| formula | case | theory | remark | result |
|---|---|---|---|---|
| short-circuited Re(0001)/wurtzite GaN(0001)/Re(0001) capacitor | 8 cation planes thick, hcp Re strained to fit the film, abrupt single-domain model | r2SCAN+rVV10 | this method missed its lab check; includes any change in the interface's bonding | change in the electron barrier on polarization switching (pointing away from the electrode minus toward it) -0.91 eV; change in the electron barrier on polarization switching (pointing away from the electrode minus toward it, scaled to a thick film) -0.88 eV; effective screening length -0.029 Å |
| tetragonal-phase (P4mm) BaTiO3(001) with SrO-terminated SrRuO3(001) top and bottom contacts shorted together | 17 cation-containing layers, TiO2 facing the electrodes, film at -2% equibiaxial strain, cubic SrRuO3 perovskite strained into registry with it, atomically abrupt, monodomain | spin-polarized r2SCAN+rVV10 on geometries relaxed without spin | the same calculation in r2SCAN+rVV10 missed its lab check; sensitive to spin; a band edge is near the Fermi level in r2SCAN+rVV10, so carriers may spill into the film; includes any change in the interface's bonding | change in the electron barrier on polarization switching (pointing away from the electrode minus toward it) 1.09 eV |
| short-circuited metal-insulator-metal stack (metal: Ta(110), insulator: wurtzite Al0.67Sc0.33N(0001)) | 8 cation planes thick, ordered alloy with zigzag chains of the rarer cation, bcc Ta strained to fit the film, single domain | PBEsol on r2SCAN+rVV10 geometries | the same calculation in r2SCAN+rVV10 missed its lab check; the electrode is strained by up to 5.2%; an interface reacted; includes any change in the interface's bonding | change in the electron barrier on polarization switching (pointing away from the electrode minus toward it) -0.08 eV |
| a shorted capacitor of polar (Pca21) Hf0.5Zr0.5O2 (001) between Mo(110) electrodes | 8 cation planes thick, ordered alloy, bcc Mo strained to fit the film, abrupt single-domain model, polarization counted from cubic fluorite, with 1/2 N added for each outermost cation at its top interface, at the bottom electrode | RPBE on r2SCAN+rVV10 geometries | the same calculation in r2SCAN+rVV10 missed its lab check; includes any change in the interface's bonding | change in the electron barrier on polarization switching (pointing away from the electrode minus toward it) 0.12 eV |